DFT (r2SCAN) run on Sr2Al2GeO7 [P21], at 600 K finished: frequency below which heat is carried in 100 nm grains (50%) = 57 cm-1, frequency below which heat is carried in 100 nm grains (90%) = 341 cm-1
DFT (r2SCAN) run on ZnAuF5 (zinc gold fluoride) [P-1], at 300 K finished: frequency below which heat is carried in 100 nm grains (50%) = 52 cm-1, frequency below which heat is carried in 100 nm grains (90%) = 203 cm-1
r2SCAN+rVV10 run on Sr3AlP3 [Cmce], at 300 K finished: frequency below which heat is carried in 100 nm grains (50%) = 47 cm-1, frequency below which heat is carried in 100 nm grains (90%) = 120 cm-1
DFT (r2SCAN) run on Cd2P3Cl [C2/c], at 300 K finished: frequency below which heat is carried in 100 nm grains (50%) = 47 cm-1, frequency below which heat is carried in 100 nm grains (90%) = 231 cm-1